Calculated properties

At the r²SCAN+rVV10 level, HfRe2S3Se2Te (Cm, No. 8) shows a V/N of 20.7 Å3/atom.
According to mBJ, aluminum monoxide (AlO) (Imm2, No. 44) has a directional harmonic mean hole mass ⟨1/m_h*⟩⁻¹ of 1.570 m₀.
At the PET-OMat-S (machine-learned potential) level, Nb3In (Pm-3n, No. 223) (uniaxial strain ε = -0.75% along [110]) shows an energy difference ΔE with respect to the unstrained lattice of -0.338 meV/atom and a uniaxial stress (+ tensile, − compressive) of 0.503 GPa.
According to PET-OMat-S (machine-learned potential), RbPrS2 (R-3m, No. 166) (+0.75% (0001) biaxial strain) has an energy difference ΔE with respect to the unstrained lattice of 0.902 meV/atom and a mean in-plane stress (negative in compression) of 0.632 GPa.